DFT results

Formula	System	Functional	Remark	Change in adsorption energy relative to the clean surface (positive = weaker binding) [eV]
IrCp(CO)2 adsorbed on Ir(211) precovered with 7.7 CO per nm²	1.82 nm² cell	RPBE//rev-vdW-DF2	the same calculation in rev-vdW-DF2 missed its lab check on clean surfaces; an adsorbate's ring lies on the surface, and has nearly left its metal; an adsorbed state may be short-lived; a pose with a barely broken bond is lower; it may split as it lands	3.35
SiH2Cl2 adsorbed on Ru/Si-terminated CsCl-type RuSi(110) precovered with 16.5 Ru per nm²	0.97 nm² cell	optB88-vdW//rev-vdW-DF2	the same calculation in rev-vdW-DF2 missed its lab check on clean surfaces; the program warned about an electronic state; an adsorbed state may be short-lived; it may split as it lands; it binds differently on the clean surface	0.74
SiH₂Cl₂ adsorbate on CoSi₂(111) (Si termination) precovered with diisopropyl-diazabutadiene at 0.7 nm⁻²	1.49 nm² cell, iPr-dad: 1,4-diisopropyl-1,4-diazabutadiene	optB88-vdW//rev-vdW-DF2	the same calculation in rev-vdW-DF2 missed its lab check on clean surfaces; the clean surface's cell may differ in width	-0.12
Si₃H₈* on Ni/Si-terminated NiSi(111) precovered with 8.6 CO/nm²	1.16 nm² of surface per periodic cell	rev-vdW-DF2	this method missed its lab check on clean surfaces; the surface itself rearranges; an adsorbed state may be short-lived	0.15
Al(CH3CH(CH2)CH3)3 adsorbed on Al-terminated θ-CuAl2(001) precovered with 1.1 iPr-amd per nm²	1.83 nm² cell, iPr-amd: N,N'-diisopropylacetamidinate	rev-vdW-DF2	this method missed its lab check on clean surfaces; an adsorbed state may be short-lived; it binds differently on the clean surface	0.48
H₂_ad on the Al₃Sc(111) facet terminated by both Al and Sc and already bearing I adatoms at an areal density of 6.0 nm⁻²	1.16 nm² of surface per periodic cell	r2SCAN+rVV10//rev-vdW-DF2	the same calculation in rev-vdW-DF2 missed its lab check on clean surfaces; it binds differently on the clean surface	0.26
RuCl₂(CO)₃ on O/Ru(0001) at an O precoverage of 7.9 atoms/nm²	1.02 nm² of surface per periodic cell	r2SCAN+rVV10//rev-vdW-DF2	the same calculation in rev-vdW-DF2 missed its lab check on clean surfaces; an adsorbed state may be short-lived; it may split as it lands	1.99
CH₃CHOH adsorbed on a (110) molybdenum surface already carrying 2.3 ethylcyclopentadienyl ligands per square nanometer	1.75 nm² of surface per periodic cell	optB88-vdW//rev-vdW-DF2	the same calculation in rev-vdW-DF2 missed its lab check on clean surfaces; the clean surface's cell may differ in width	0.22
SiH2I2 adsorbed on Si-terminated TaSi2(10-12) precovered with 7.9 CH3 per nm²	1.53 nm² cell	r2SCAN+rVV10//rev-vdW-DF2	the same calculation in rev-vdW-DF2 missed its lab check on clean surfaces; the surface itself rearranges; an adsorbed state may be short-lived; it may split as it lands; the layer has a lower arrangement that the search missed; it binds differently on the clean surface	0.64
SiH₃CH₃ on Si-terminated Mo₃Si(110) with 17.7 preadsorbed Si atoms per nm²	1.35 nm² of surface per periodic cell	rev-vdW-DF2	this method missed its lab check on clean surfaces; the search may have missed a lower arrangement of the layer; it binds differently on the clean surface	0.99
H₂ adsorbed on a Rh(111) slab already carrying 2.5 Me-amd per nm²	1.57 nm² cell, Me-amd: N,N'-dimethylacetamidinate	optB88-vdW//rev-vdW-DF2	the same calculation in rev-vdW-DF2 missed its lab check on clean surfaces; it may split as it lands; the clean surface's cell may differ in width	0.10